First-principles data

Within HSE, interstitial W (Wᵢ) in 2H-AlN is found to have a distance from the W atom to its nearest neighbour, N (charge +3) of 2.06 Å, a distance from the W atom to its nearest neighbour, N (charge +2) of 2.07 Å, a distance from the W atom to its nearest neighbour, N (charge +1) of 2.18 Å and a distance from the W atom to its nearest neighbour, N (charge 0) of 2.20 Å.
Within HSE, interstitial W (Wᵢ) in Al₇GaN₈ (space group Cm) (alloy with ordered site occupancies) is found to have a distance from the W atom to its nearest neighbour, N (charge -2) of 2.25 Å.
W substituting for Al (W_Al) in Al₇InN₈ (space group Cm) (ordered compound, not a random alloy, Wyckoff site 4b, 4 × N at d_avg = 1.90 Å) was studied in r²SCAN, where its distance from the W atom to its nearest neighbour, N (charge +1) equals 2.00 Å and its displacement of the W atom from the lattice site (charge +1) equals 0.17 Å.